First-principles data

| Compound | Symmetry | System | Functional | Remark | Electron affinity χ [eV] |
|---|---|---|---|---|---|
| Ga2NP | - | (110) film, about 9 Å thick (on the ordered crystal's own axes), with Sb for the outermost P | r²SCAN-L | - | 3.70 |
| cadmium monoxide(101) surface | I4/m | thickness t = 10.4 Å | vdW-DF3-opt2 | - | 5.11 |
| YNbO4 | P2/c | (010) surface, 5.4 Å film | BLYP | - | 2.73 |
| ZnSnO₂(001) surface | P1̄ | thickness t = 22.2 Å | DFT-PBEsol | - | 3.77 |
| Li₃BrI₂(100) surface | Imm2 | thickness t = 10.9 Å | HSE12s | - | 1.83 |
| K2CaSn2S4 | C2/m | (010) surface, 6.0 Å film | DFT-r2SCAN | - | 2.18 |
| ZnPbO₂ | P4mm | 2D sheet, 1-layer-thick film | DFT (LDA) | doubtful | 3.47 |
| MgAs₂ | - | thin (001)-oriented layer, ~8 Å thick, outermost As replaced by Sb | DFT-HSE06 | - | 3.27 |
| TaLi₂O₃(010) surface | C2/m | thickness t = 13.2 Å | LAK | - | 2.75 |
| ordered PbSe₀.₆Te₀.₄(010) surface | Immm | thickness t = 6.3 Å | HISS+SOC | - | 3.73 |
| BiCuSF₂(110) surface | Cmcm | thickness t = 3.7 Å | DFT-PBEsol | - | 3.58 |
| PtHf₃S₈ | - | neutral V_S defect (site 4 of 4) in a sheet, simulation box of 36 atoms | DFT-PBEsol | doubtful | 4.98 |
| Ga₂InAs₂Sb(100) surface | I4̄m2 | thickness t = 4.2 Å | DFT-r2SCAN | - | 3.98 |
| MgCd2Te3 | Cc | (010) surface, 20.6 Å film | DFT-PBEsol | - | 3.94 |
| CdBa₂B₂O₆ | - | thin (100)-oriented layer, ~8 Å thick, outermost Ba replaced by Sr | HSE12s | - | 1.53 |
| AsP | P2/m | 2D sheet, 2 layers thick | rMGGAC | - | 4.07 |
| nickel(II) metavanadate(010) surface | Amm2 | thickness t = 8.0 Å | HSEsol | - | 6.36 |
| Zr4SnSe10 | - | sheet | DFT-PBEsol | - | 5.46 |
| ordered GeHf₀.₅Ti₀.₅O₃(112̄0) surface | R3m | thickness t = 11.2 Å | HISS | - | 2.36 |
| ZnCaSrAs₂(110) surface | Cmc2₁ | thickness t = 8.2 Å | DFT (LDA) | - | 2.48 |
| ordered Rb₀.₅Na₀.₅PbAs(112̄0) surface | P3m1 | thickness t = 8.5 Å | DFT-r2SCAN | - | 3.02 |
| TcKRb₂O₄(100) surface | I4̄ | thickness t = 6.3 Å | DFT-PBEsol | - | 2.05 |
| Ba₃SiI₂(010) surface | Fddd | thickness t = 6.9 Å | DFT-HSE06 | - | 1.83 |
| Mg2GeSiN4 | Pmn21 | (110) surface, 8.4 Å film | PBEsol+D3(BJ) | - | 2.48 |
| BaCs₂I₄(010) surface | C2/m | thickness t = 7.6 Å | r²SCAN+D4 | - | 1.96 |
| NaAlP2Se6 | C2 | sheet, 1 layer | DFT (LDA) | - | 4.13 |
| ordered GaP₀.₂As₀.₆Sb₀.₂(010) surface | Cm | thickness t = 8.1 Å | DFT-HSE06 | - | 3.78 |
| ordered Mg₀.₂Zn₀.₈Se(100) surface | I4̄ | thickness t = 4.5 Å | DFT (LDA) | - | 3.94 |
| KIrF6 | R-3m | (11-20) surface, 15.2 Å film | HISS | - | 6.95 |
| ZnNaCsS₂ | - | thin (001)-oriented layer, slab thickness of about 8 Å, indexed in the ordered cell, S atoms nearest the surface replaced with Te | DFT-PBEsol | - | 2.91 |
| Tl2PdClBr3 | Amm2 | (010) surface, 10.1 Å film | mBEEF | - | 4.02 |
| CuV2F12 | - | O substituting for F (site 6 of 6) in a sheet, 2.08% O | HISS | doubtful | 7.96 |